Ta8C3N5 (Pmm2), Pmm2 order with 42% unlike pairs by MACE-MPA-0 (machine-learned potential) -> energy relative to the Pmmm order with 58% unlike pairs 1.045 meV/atom